Simulation summary

Li3Ta2NbCo3Al3 (space group Imm2) / HSE06 hybrid DFT / cell volume per atom: 12.7 Å³/atom